Calculated properties

Compound, Space group, Functional, Remark, Energy of mixing from HfO2 and SnO2 in the P42/nmc structure [meV/atom]
Hf3SnO8, "I-42m, #121", PET-OMat-S (machine-learned potential), doubtful: the cell and its end members may not have kept one structure, -2.721
HfSnO4, "I41/a, #88", LC-ωPBE, doubtful: the cell and its end members may not have kept one structure, -33.54